First-principles data

In2PSb (No. 115)
functional: SevenNet-l3i5 (machine-learned potential)
volume: 31.4 Å³ per atom

Ru2CoNi (No. 166), (11-20) biaxial strain, ε = -2.4%
functional: MACE-MPA-0 (machine-learned potential)
volume: 12.2 Å³ per atom